Computed values

PET-MAD-S 1.6 (machine-learned potential) run on Pt9NbZr2 in P4/mmm, neutral platinum vacancy (V_Pt) (site 3 of 4), 24-site supercell, all Δμ = 0 relative to the elemental phases finished: defect formation enthalpy ΔHf = 2.19 eV
DFT (r2SCAN) run on MnKCl3 in I4/mcm, neutral manganese vacancy (V_Mn), 30-site supercell, all Δμ = 0 relative to the elemental phases (remark: doubtful: it includes the strain energy of another functional's geometry) finished: defect formation enthalpy ΔHf = 3.72 eV
SevenNet-l3i5 (machine-learned potential) run on CuMgSb in Cmc21, neutral lithium interstitial defect (Li_i), 24-site supercell, all Δμ = 0 relative to the elemental phases finished: defect formation enthalpy ΔHf = -0.24 eV
DFT (r2SCAN) run on V2Ta4C3 in P3m1, neutral vanadium self-interstitial, 36-site supercell, all Δμ = 0 relative to the elemental phases (remark: doubtful) finished: defect formation enthalpy ΔHf = 4.81 eV
optPBE-vdW run on K2GeCl6 in I4/m, neutral hydrogen interstitial defect (H_i), 36-site supercell, all Δμ = 0 relative to the elemental phases (remark: doubtful: it includes the strain energy of another functional's geometry) finished: defect formation enthalpy ΔHf = 0.72 eV
mBEEF run on Sn4S3Se4Te in Pm, neutral sulfur-on-tin antisite (S_Sn) (next to 4 S and 2 Se), 24-site supercell, all Δμ = 0 relative to the elemental phases (remark: doubtful: it includes the strain energy of another functional's geometry) finished: defect formation enthalpy ΔHf = 2.94 eV
DFT (r2SCAN) run on Mo5Nb3 in Im-3m, neutral niobium vacancy (V_Nb), 32-atom supercell, Nb-rich conditions finished: defect formation enthalpy ΔHf = 4.71 eV
DFT (r2SCAN) run on AgCs2Cl3 in Pnma, neutral hydrogen interstitial defect (H_i), 48-site supercell, all Δμ = 0 relative to the elemental phases finished: defect formation enthalpy ΔHf = 1.55 eV
r2SCAN+SOC run on Al6Au2Ba2Si3 in I4mm, neutral aluminum vacancy (V_Al) (4-fold site), 26-site supercell, all Δμ = 0 relative to the elemental phases (remark: doubtful: it includes the strain energy of another functional's geometry) finished: defect formation enthalpy ΔHf = 0.38 eV
DFT (PBEsol) run on Nb5TaAs2P4 in P1, neutral phosphorus vacancy (V_P) (site 3 of 4), 48-site supercell, all Δμ = 0 relative to the elemental phases finished: defect formation enthalpy ΔHf = 4.62 eV
r2SCAN+SOC run on Ba8Sb5Te in I-4, neutral nitrogen interstitial defect (N_i), 28-site supercell, all Δμ = 0 relative to the elemental phases (remark: doubtful: it includes the strain energy of another functional's geometry) finished: defect formation enthalpy ΔHf = 1.32 eV
rev-vdW-DF2 run on Zn3IrHf4 in Pmmm, neutral hafnium vacancy (V_Hf) (next to 6 Hf, 2 Ir and 6 Zn), 32-site supercell, all Δμ = 0 relative to the elemental phases (remark: doubtful: it includes the strain energy of another functional's geometry) finished: defect formation enthalpy ΔHf = 1.46 eV
r2SCAN+rVV10 run on IrFeCa2O6 in C2/m, neutral oxygen vacancy (V_O) (3-fold site), 40-site supercell, all Δμ = 0 relative to the elemental phases (remark: not the ground state; doubtful) finished: defect formation enthalpy ΔHf = 3.40 eV
BEEF-vdW run on Zn3HgCd2S6 in Pm, neutral mercury self-interstitial (Hg_i), 24-site supercell, all Δμ = 0 relative to the elemental phases (remark: doubtful: it includes the strain energy of another functional's geometry) finished: defect formation enthalpy ΔHf = 3.49 eV
DFT (PBEsol) run on ScZnSn in Pnma, neutral Zn-on-Sn antisite, 24-atom cell, from the pure elements finished: defect formation enthalpy ΔHf = 0.30 eV
AM05 run on Al5CoY in P4/mmm, neutral yttrium vacancy (V_Y), 28-site supercell, all Δμ = 0 relative to the elemental phases (remark: doubtful: it includes the strain energy of another functional's geometry) finished: defect formation enthalpy ΔHf = 3.22 eV